Computed values

Task: estimate the r2SCAN ΔSCF result for an O atom (of a hydroxyl; neighbours Ga at 1.91 Å (which has 4 O), Ga at 2.03 Å (5 O); H at 1.005 Å; 1.0 Å from the defect) at interstitial H (charge -1; as a hydroxyl; nearest metals Ga at 2.5 Å, Ga at 2.5 Å, Ga at 2.6 Å, Ga at 2.6 Å and Ga at 2.9 Å) in amorphous InGaO_x (In/Ga = 1/5) (remark: a learned potential made the glass; metals trap two of the electrons, and in HSE06 such forms are almost never as stable as charge +1; includes a lasting rearrangement of the glass; without the cell's charged background, about 0.2 eV higher per unit of positive charge).
Answer: core-electron binding energy shift ΔCEBE of O 1s from the O mean in the defect-free film 1.19 eV